* clean (0001) surface of ruthenium, reaction HfCp(NMe2)3 → C11H22HfN3* + H* (by C-H scission; HfCp(NMe2)3 = (cyclopentadienyl)tris(dimethylamido)hafnium) at a full inhibitor layer of trichloro(propyl)silane (bound by Si(nPr)Cl3 → SiC3H7Cl* + 2 Cl*; 1.3 per nm²), less one molecule per cell,, in-plane cell area 1.57 nm²: r2SCAN+rVV10 (remark: the inhibitors move aside, over an unknown barrier) transition-state Bader charge of the reacting Ru atom 0.06 e, transition-state Bader charge of the reacting C atom 0.21 e, transition-state Bader charge of the reacting H atom -0.02 e